Calculated properties

Crystal  Symmetry  Case  Theory  Result
Y5GaAl4  #123  -  HISS  N(E) within ~0.2 eV of EF 0.296 states/eV per atom
(100)-oriented BaCuGa3 surface  #107  film 4.4 angstroms in thickness  HSE06 hybrid DFT  N(E) within ~0.2 eV of EF 0.684 states/eV per atom
V2Ru  Cmcm  -  DFT-LDA  N(E) within ~0.2 eV of EF 0.728 states/eV per atom
BaLaZn2Si2  P-3m1  -  GGA-PBEsol  N(E) within ~0.2 eV of EF 0.627 states/eV per atom; Voigt–Reuss–Hill shear modulus 44.76 GPa; polycrystalline Young's modulus (Hill) 108.9 GPa; elastic tensor component C11 141.6 GPa; elastic tensor component C12 30.91 GPa; elastic tensor component C13 34.47 GPa
ZrCrAlC  #187  -  GGA-PBEsol  N(E) within ~0.2 eV of EF 0.739 states/eV per atom; spin polarization P close to the Fermi level 32.46 %; Voigt–Reuss–Hill shear modulus 81.95 GPa; polycrystalline Young's modulus (Hill) 201.6 GPa; elastic tensor component C11 208.5 GPa; elastic tensor component C12 57.69 GPa
TiV2Ir  Ama2  (110) surface, 5.9 Å film  r2SCAN+SOC  N(E) within ~0.2 eV of EF 1.197 states/eV per atom
(010)-oriented Ti4Ni2P3 surface  #38  film 21.4 angstroms in thickness  GGA-PBEsol  N(E) within ~0.2 eV of EF 0.598 states/eV per atom
Sc6RuGa2  P-62m  (10-10) surface, 19.8 Å film  HSE12  N(E) within ~0.2 eV of EF 0.536 states/eV per atom
(101)-oriented Ba3Cu2O6 surface  #139  film 3.8 angstroms in thickness  r2SCAN meta-GGA  N(E) within ~0.2 eV of EF 0.810 states/eV per atom
BaLa2Se3  #164  -  r2SCAN meta-GGA  N(E) within ~0.2 eV of EF 0.442 states/eV per atom
(10-11)-oriented dihafnium sulfide surface  #194  film 11.2 angstroms in thickness  TASK  N(E) within ~0.2 eV of EF 0.465 states/eV per atom
YScCu2  #123  -  r2SCAN meta-GGA  N(E) within ~0.2 eV of EF 0.583 states/eV per atom; average vF 4.855 10⁵ m/s